Computed values

## Pca2₁ ZrO2 with 12.5% Sc on cation sites, compensated by vacancies on 3.12% of O sites, Zr28Sc4O62 SQS supercell, one configuration, matched to the polar phase's (111) plane at 0% biaxial strain, own lowest-energy orientation
DFT-r2SCAN results
remark: not checked against measurements; the best-oriented polar phase is strongly distorted
shortest pseudocubic lattice parameter: 5.075 Å
intermediate pseudocubic lattice parameter: 5.120 Å
pseudocubic long-axis length: 5.249 Å

## alpha-alumina (R-3c, rhombohedral), Li(Al) defect, q = -2
PBEsol (partly with r2SCAN force constants) + T-matrix results
remark: not checked against measurements; the defect's scattering is probably a little low; a charged defect's resonance can depend on the cell's size
f_res,min from the phonon scattering phase shifts, sharp or broad resonance: 8.5 THz

## α-quartz SiO2 (P3221), Al on Si's site next to Zr on Si's site, net spin 2 μB at charge +1 and 1 μB at charge 0, in a metastable form at charge +1
HISS results
remark: the same atoms are lower as another defect; this method missed its lab check
(+/0) thermodynamic transition level above the valence band edge: 0.62 eV
donor ionization energy (+/0): 8.35 eV

## the reaction (CH3)2NNH2* → CH3N(CH2)NH2* + H* on Mo(110) precovered with 2.9 (CH3)3CN per nm², 1.75 nm² cell
optB88-vdW//rev-vdW-DF2 results
remark: the same calculation in rev-vdW-DF2 missed its lab check on clean surfaces' barriers; any barrier to entering the layer is left out
ETS − E(gas-phase reactant): -0.08 eV

## C replacing Si at the coincidence heterointerface of the tetragonal polymorph of MoSi2, (110) face, and the N-terminated (111) face of TiN, A = 0.71 nm² per solute, coincidence lattice of 4:9 surface meshes, azimuthal rotation 0.1°, TiN strained by 0.9% and 0.6%
DFT-r2SCAN results
remark: not checked against measurements; an idealized interface, with no sites tried inside the TiN; the fracture surfaces are metastable
fracture-surface segregation energy of a substitutional solute relative to bulk MoSi2, solute on the MoSi2 side (negative if bound): -2.63 eV

## F adsorbed on Ru(10-10), weakest-bound F at 10.1 atoms/nm² (7/cell), most stable site, others still adsorbed
rev-vdW-DF2 results
F z-coordinate relative to the top atoms of the clean slab (positive towards vacuum): 1.29 Å
distance between F and the closest Ru atom: 2.11 Å
r(F···F) to the closest other F in the layer: 2.73 Å
partial charge on F from Bader analysis: -0.58 e

## non-crystalline Ga-Zn oxide of metal composition Ga:Zn = 1:2, Zn atom (bonded to 4 O; 3.78 Å from the defect) at an O vacancy holding one H (charge -1; as H on metal; the missing O was bonded to 2 Ga and 1 Zn; nearest metals Zn at 1.8 Å, Ga at 1.9 Å, Ga at 2.1 Å, Zn at 2.7 Å and Ga at 3.4 Å)
DFT-r2SCAN results
remark: such values missed their lab check; a learned potential made the glass; metals trap two of the electrons, and in HSE06 such forms are almost never as stable as charge +1
⁶⁷Zn quadrupolar coupling constant C_Q: 37.6 MHz
asymmetry parameter of the nuclear quadrupole interaction: 0.52

## TiN(111)/m-HfO2(001)/TiN(111) stack, Hf atom (bonded to 6 O at 2.05 to 2.23 Å and 1 N at 2.17 Å; bonded to the added N; 2.7 Å into the monoclinic HfO2(001) from the electrode's outer plane) at interstitial N (1.4 Å outside the electrode's outer plane) in a stack
LAK ΔSCF on r2SCAN geometries results
remark: atoms' shifts narrowly missed their lab check; one small model of the interface; a final state screened by an electron from the metal, up to 1 eV under the poorly screened one; the oxide's binding energies are probably too high
Hf 4f binding energy relative to gas-phase HfF4 (solid referenced to the Fermi level, gas to the vacuum level): -8.55 eV

## reaction Al(C2H5)I2* → Al(C2H5)I* + I* on Al-terminated D023-ZrAl3(110)
optB88-vdW//rev-vdW-DF2 results
remark: the same calculation in rev-vdW-DF2 missed its lab check
activation energy from the adsorbed reactant: 0.09 eV
ETS − E(gas-phase reactant): -2.09 eV

## interstitial Ge in amorphous Ti47N33O20, initially placed in the largest voids and relaxed, averaged over sites
PBEsol on r2SCAN geometries results
remark: not checked against measurements; a learned potential made the glass
solution energy relative to bulk Ge: 1.19 eV

## rutile (titanium dioxide), Fe(Ti) defect, charge -1, spin 5/2, about D2h symmetry, nucleus: Ti with 6 O at 1.90 to 2.05 Å, 3.51 Å from the atom with the most spin, mean of 4 alike
DFT-HSE06 results
remark: not checked against measurements
quadrupole coupling constant eQV_zz/h for titanium-47: -14.8 MHz
nuclear quadrupole coupling asymmetry η: 0.24

## amorphous oxide with a metal composition of In:Ga:Zn = 3:1:1, O atom (bonded to 3 In and 1 Zn; 2.66 Å from the defect) at an O vacancy holding one H (charge +1; as H on metal; the missing O was bonded to 4 In; nearest metals In at 2.1 Å, In at 2.3 Å, In at 2.3 Å, In at 2.5 Å and In at 3.1 Å)
LAK on r2SCAN geometries results
remark: such values missed their lab check; a learned potential made the glass
NQCC C_Q for ¹⁷O: -1.18 MHz

## [Fe(C10H13N2O8)(H2O)]⁰(aq), distorted octahedral, sextet, ligand bound by 2 amine N and 3 carboxyl O, protonated at carboxyl O; ligand, in any protonation state: ethylenediaminetetraacetate
B3LYP-D4/C-PCM with no outer waters results
maximum harmonic vibrational wavenumber: 3774 cm-1

## SiCl3F(ads) → SiCl2F(ads) + Cl(ads) on C54-TiSi2(131) (Si/Ti termination, a < b < c)
harmonic transition-state theory on optB88-vdW//rev-vdW-DF2 results
remark: the same calculation in rev-vdW-DF2 missed its lab check on barriers
log10(kf/s⁻¹) at 200 °C: 10.1
log10(kf/s⁻¹) at 300 °C: 10.5
log10(kf/s⁻¹) at 400 °C: 10.9
log10 kb (s⁻¹ per site, unit coverages) at 300 °C: -11.0
log10 of the reaction probability per gas-surface collision at 300 °C: 0.0

## Si0.5Ge0.5(100)-(2×1), with one Cl on each dimer atom, one impact of a neutral 25 eV Xe atom, incident along the normal, on a line that passes 0.53 Å from Cl 2.0 Å above the top and 1.22 Å from Ge at the top, slab at 0 K, depths below the host's highest atom, negative above it
r2SCAN molecular dynamics results
remark: the slab is thin for this impact; one trajectory, not a mean
projectile depth position (t = 97.4 fs): -2.51 Å
projectile depth position (t = 255.9 fs): -1.13 Å
projectile depth position (t = 423.9 fs): -1.73 Å
projectile depth position (t = 546.9 fs): -3.40 Å
projectile depth position (t = 693.9 fs): -5.81 Å

## ordered Ga0.875Al0.125As (F-43m, cubic), P(Al) defect, alloy with ordered site occupancies
G0W0@r2SCAN + r2SCAN relaxation energies results
remark: spin-orbit coupling matters here, and is left out; not converged with the cell's size; not checked against measurements
(2+/+) thermodynamic transition level above the valence band edge: 0.74 eV
(+/0) thermodynamic transition level above the valence band edge: 1.05 eV

## beta-gallium oxide (C2/m, monoclinic), Mg(Ga)-Fe(Ga) associate, net charge -1, electron spin 5/2, host Ga sites with 6 bonds to O averaging 2.00 Å and 6 averaging 2.00 Å, symmetry close to C1
PBEsol on HSE06 geometries results
total spin-up minus spin-down population of the Fe atoms: 4.04 electrons
total spin-up minus spin-down population of the Ga atoms: 0.07 electrons
total spin-up minus spin-down population of the Mg atoms: 0.00 electrons
total spin-up minus spin-down population of the O atoms: 0.89 electrons

## clean MgO(100), etch step CF3I(g) → CF3 (on 2 Mg and 1 O) + I (on 2 Mg), with the surface's Mg-O parted (CF3I breaking its C-I bond), 1.41 nm² slab model
HSE06-D3(BJ)//r2SCAN+rVV10 results
remark: not checked against measurements
adsorption energy E_ads before reaction (negative = exothermic): -0.55 eV
reaction energy from separated reactants to product: -1.86 eV

## non-crystalline In-Ga oxide of metal composition In:Ga = 1:1, O atom (bonded to 2 In and 1 Ga; 2.65 Å from the defect) at an O vacancy holding one H (charge +1; as H on metal; the missing O was bonded to 2 In and 2 Ga; nearest metals Ga at 1.6 Å, In at 2.2 Å, In at 2.3 Å, Ga at 2.6 Å and Ga at 3.6 Å)
HSE06 on r2SCAN geometries results
remark: such values missed their lab check; a learned potential made the glass
NQCC C_Q for ¹⁷O: 4.05 MHz

## ferroelectric orthorhombic hafnium oxide, Sc(Hf) defect, charge +1, spin 1, about C1 symmetry, nucleus: Hf with 7 O at 2.09 to 2.22 Å, 2.14 Å from the atom with the most spin
DD-PBE0 on HSE06 geometries results
remark: a lower, rearranged state exists; the electron may be partly the host's own; the isotropic part lacks core polarization
isotropic hyperfine coupling constant of ¹⁷⁷Hf: -10.1 MHz
¹⁷⁷Hf anisotropic hyperfine parameter b (A∥ = a + 2b): -0.39 MHz

## dissociation of adsorbed MoOBr3 into MoBr3* and O* on Si-terminated Mo5Si3(110)
harmonic transition-state theory on RPBE//rev-vdW-DF2 results
log10(kf/s⁻¹) at 200 °C: 9.9
log10(kf/s⁻¹) at 300 °C: 10.4
log10(kf/s⁻¹) at 400 °C: 10.8
log10 kb (s⁻¹ per site, unit coverages) at 300 °C: -0.1

## monoclinic zirconia, Se(O) defect, O sublattice position coordinated by 3 Zr atoms, mean separation 2.09 Å, total spin magnetization 0 μB (charge state 0), 1 μB (charge state -1)
DD-r2SCAN results
remark: from an extrapolated curve; such values missed their lab check
reorganisation energy λ for q = -1, starting at the q = 0 equilibrium geometry: 0.64 eV
Huang–Rhys factor on the q = -1 potential energy surface, starting from the q = 0 structure: 14

## CCOH(ads) → CCO(ads) + H(ads) on the Ir(100) surface
optB88-vdW//rev-vdW-DF2 results
remark: the same calculation in rev-vdW-DF2 missed its lab check
activation energy from the adsorbed reactant: 1.17 eV

## the reaction acac* → CH3CCHC(CH3)O* + O* on Al/Cu-terminated η2-CuAl(001) (axes b < c < a), acac: acetylacetonate
optB88-vdW//rev-vdW-DF2 results
remark: the same calculation in rev-vdW-DF2 missed its lab check
activation energy from the adsorbed reactant: 0.15 eV